crystal; space group; lab value; functional; result
Ti3CN2; Cmcm, #63; -; GFN1-xTB (tight binding); "polycrystalline shear modulus in the Voigt-Reuss-Hill approximation 119.5 GPa; E_VRH 308.7 GPa; frequency of the highest optical mode at Γ in the computed cell 554.6 cm⁻¹; energy relative to the Cmmm ordering -3.099 meV per atom; ν_H 0.292; longitudinal sound velocity v_l (polycrystalline) 8.684 km/s"
IrCuAl2; P4/mmm, #123; -; PET-MAD-S 1.6 (machine-learned potential); "polycrystalline shear modulus in the Voigt-Reuss-Hill approximation 83.38 GPa; E_VRH 212.0 GPa; elastic constant C11 258.9 GPa; elastic constant C12 105.5 GPa; elastic constant C13 125.3 GPa; elastic constant C33 177.5 GPa"
wurtzite GaSb; P63mc; "GaSb (F-43m): Young's modulus = 85 GPa (polycrystal, 298 K); GaSb (phase not stated): shear modulus = 34.2 GPa (isotropic average)"; DFT (LDA); "polycrystalline shear modulus in the Voigt-Reuss-Hill approximation 34.08 GPa; E_VRH 84.93 GPa; elastic constant C11 106.4 GPa; elastic constant C12 35.84 GPa; elastic constant C13 23.44 GPa; elastic constant C33 123.4 GPa"
CaCdPF; P4/nmm; -; r2SCAN+rVV10+SOC; "polycrystalline shear modulus in the Voigt-Reuss-Hill approximation 30.06 GPa; E_VRH 78.26 GPa; elastic constant C11 139.9 GPa; elastic constant C12 29.82 GPa; elastic constant C13 43.07 GPa"
RhMoAl2; P4/mmm; -; PET-OMat-S (machine-learned potential); "polycrystalline shear modulus in the Voigt-Reuss-Hill approximation 68.55 GPa; E_VRH 181.3 GPa; elastic constant C11 293.6 GPa; elastic constant C12 67.53 GPa; elastic constant C13 141.2 GPa; elastic constant C33 249.0 GPa"
CuBiV2O7; C2; -; PET-OMAD-S (machine-learned potential); "polycrystalline shear modulus in the Voigt-Reuss-Hill approximation 25.73 GPa; E_VRH 67.46 GPa"
TiWCo4; F-43m; -; PET-OMat-S (machine-learned potential); "polycrystalline shear modulus in the Voigt-Reuss-Hill approximation 120.0 GPa; E_VRH 303.3 GPa; elastic constant C11 345.4 GPa; elastic constant C12 147.7 GPa; elastic constant C44 136.7 GPa; ν_H 0.263"
Al3BP3Sb; P3m1, #156; -; PET-OMat-S (machine-learned potential); "polycrystalline shear modulus in the Voigt-Reuss-Hill approximation 34.85 GPa; E_VRH 90.63 GPa; elastic constant C11 109.3 GPa; elastic constant C12 48.13 GPa; elastic constant C13 49.74 GPa; elastic constant C33 185.9 GPa"